DFT results

| Formula | Symmetry | Method | Result |
|---|---|---|---|
| CsAuNpTe3 | #63 | r²SCAN+rVV10 | electron band mass 4.70 m0 |
| C14H26N4O8S | #1 | r²SCAN+rVV10 shifted to the HSE06 gap | threshold energy for direct absorption of 1 per micrometer 6.33 eV; computed absorption onset relative to the band gap 0.09 eV; threshold energy for direct absorption of 10 per micrometer 6.88 eV; direct-transition absorption coefficient α(589 nm) 0.00 per μm; maximum theoretical PV efficiency for a 0.5-micrometer-thick absorber (direct absorption only) 0.0 % |
| Hf6C2ON3 | C2/m | r²SCAN | electronic density of states N(E_F) with SO coupling 0.20 per eV per atom; cohesive energy per atom with spin-orbit coupling (SOC) 7.50 eV/atom |
| Zr9Cu2P4 | #127 | r²SCAN | ratio of absorption cross-section to particle volume for a small sphere suspended in water at wavelengths of 400 to 700 nm 15 μm²/μm³; ratio of absorption cross-section to particle volume for a small sphere suspended in water at wavelengths of 700 to 1350 nm 6.0 μm²/μm³ |
| SrIrIn6 | P4/mmm | r²SCAN | V_zz at the Sr nucleus 4.41 ×10²¹ V/m²; asymmetry parameter of the electric field gradient at Sr 0.00; absolute value of eQV_zz/h at the strontium nucleus 32.5 MHz; position of the highest-frequency peak in the strontium NQR spectrum 5.42 MHz |
| CaCuAg | #187 | r²SCAN | N_3d(E_F) of Ca in states/(eV·Ca atom) 0.34; N_3d(E_F) of Cu in states/(eV·Cu atom) 0.055; N_4d(E_F) of Ag in states/(eV·Ag atom) 0.032 |
| Sc4Pd2CuZn | R-3m | r²SCAN | N_3d(E_F) of Sc in states/(eV·Sc atom) 0.72; N_4d(E_F) of Pd in states/(eV·Pd atom) 0.17; N_3d(E_F) of Cu in states/(eV·Cu atom) 0.11; N_3d(E_F) of Zn in states/(eV·Zn atom) 0.013 |
| RbLiMgO2 | #12 | r²SCAN | electron effective mass along a direction 10° from [10−1] 0.41 m0; electron m* (∥ b) 0.43 m0; electron effective mass along a direction 5° from [101] 0.47 m0 |
| RbLiTlBi | #160 | r²SCAN+rVV10 shifted to the HSE06 gap | computed absorption onset relative to the band gap 0.68 eV; threshold energy for direct absorption of 10 per micrometer 1.25 eV; direct-transition absorption coefficient α(589 nm) 36 per μm; maximum theoretical PV efficiency for a 0.5-micrometer-thick absorber (direct absorption only) 7.7 % |
| europium monosilicide (EuSi) | #63 | r²SCAN | computed electronic band gap 0.0 eV |
| monoclinic BaMo2TeO9 | - | r²SCAN+SOC | spin-splitting energy ΔE (VB) 6 meV; conduction-band spin splitting Δ_c 21 meV; SOC-induced spin-splitting parameter α (conduction band) 0.18 eV Å |
| SmH2I | #166 | r²SCAN+rVV10 | mean atomic volume 19 Å³ per atom |